[PBE] PdNiSiGe in Pm, 1 + 1 superlattice: mean distance from Ge to its 8 nearest neighbours = 2.581 Å, mean distance from Si to its 8 nearest neighbours = 2.572 Å
[PBE] PtRuNi2Ge4 in Pm, no. 6: mean distance from Ge to its 8 nearest neighbours = 2.615 Å